Computed values

Formula  Space group  System  Method  N(E) within ~0.4 eV of E<sub>F</sub> [states/eV per atom]
molybdenum phosphide (MoP<sub>2</sub>)  Cmc2<sub>1</sub>  Ni<sub>Mo</sub>, substitution level 1/12  HISS  0.142